Compound, Space group, System, Method, Remark, Result, measured
Mn3PdAl4, Pmmm, -, r2SCAN + SOC, -, palladium orbital moment m_orb for S ∥ a 0.011 Bohr magnetons, -
IrAuZn2, I4/mmm, -, r²SCAN, -, Vzz(Ir) 15.4 ×10²¹ V/m²; η of the EFG at Ir 0.00; magnitude of the Ir quadrupole coupling constant 303 MHz; highest ν_NQR(Ir) 152 MHz; Vzz(Au) 23.1 ×10²¹ V/m²; η of the EFG at Au 0.00, -
Co2Ta9S6 (cobalt tantalum sulfide), P-62m, -, r²SCAN, "The state that began with all its spins parallel has lost its moments, and lies 16 meV per spin above this order in r2SCAN, which is far less than parallel spins do in the model. So its spins don't follow the model, and none of these values can be relied on", antiferromagnetic transition temperature 70 K; ΘCW -78 K; spin-wave velocity along the fastest direction 40 km/s; slowest spin-wave velocity vsw 27 km/s, -
Ti-Cr-Ru compound Ti5CrRu6, Immm, -, r2SCAN + SOC, -, m_orb(Cr) for M ∥ b 0.013 Bohr magnetons; orbital magnetic moment of chromium with spins along c 0.006 Bohr magnetons, -
KCuThS3 (potassium copper thorium sulfide), Cmcm, holes, HSE06 + SOC, -, S at carrier concentration 1e+18 cm⁻³ and T = 300 K 666 μV K⁻¹; S at carrier concentration 1e+19 cm⁻³ and T = 300 K 468 μV K⁻¹; S at carrier concentration 1e+20 cm⁻³ and T = 300 K 278 μV K⁻¹; S at carrier concentration 1e+21 cm⁻³ and T = 300 K 126 μV K⁻¹, -
Fd-3m Ge(110) on F-43m GaP(110), -, -, r2SCAN+rVV10 with HSE06 band edges, this method missed its lab check, conduction band step from the substrate to the film -0.38 eV, "the interface of Ge with GaP: conduction band offset = 0.77 eV (in size, (110) face, amorphous Ge on GaP(110), photoemission)"
hexagonal CaAgAs (10-10)/hexagonal cadmium sulfide (0001)A interface, -, -, r2SCAN+rVV10 with HSE06 band edges, -, valence band step from the substrate to the film 2.14 eV; conduction band step from the substrate to the film 0.01 eV, -
W-Rh-Pt compound WRh2Pt, Ama2, -, r²SCAN, -, Vzz(Pt) 2.47 ×10²¹ V/m²; η of the EFG at Pt 0.76, -
Ta-Nb-Rh-Ir compound TaNbRhIr, I-4m2, -, r²SCAN, -, magnitude of the Ir quadrupole coupling constant 16.9 MHz; highest ν_NQR(Ir) 8.47 MHz, -
La2AuSn, P21/m, 197Au Mössbauer spectrum, r²SCAN, -, Au quadrupole splitting 3.10 mm/s; Vzz(Au) 28.1 ×10²¹ V/m²; η of the EFG at Au 0.50, -
SrHgAs2O7, P-1, -, r²SCAN, -, Vzz(Hg) 21.1 ×10²¹ V/m²; η of the EFG at Hg 0.57, -
rhombohedral perovskite LaAlO3, -, vacancy-hydrogen pair (Va_Al–H_i), PBE0, the host may rearrange around v_Al–H_i(+2); the host may rearrange around v_Al–H_i(+1); a level of v_Al–H_i may be missing, ε(+2/+1) − Ev 1.03 eV, -